LiNa3K2Cs2Te4 (Fmm2) | HSE06 (remark: doubtful: it includes the strain energy of another functional's geometry) | enthalpy of mixing ΔH_mix from the P4mm end members CsKNa2Te2 and CsKLi2Te2: 9.345 meV per atom
Li3NaK2Cs2Te4 (Fmm2) | HISS (remark: doubtful: it includes the strain energy of another functional's geometry) | enthalpy of mixing ΔH_mix from the P4mm end members CsKNa2Te2 and CsKLi2Te2: 10.06 meV per atom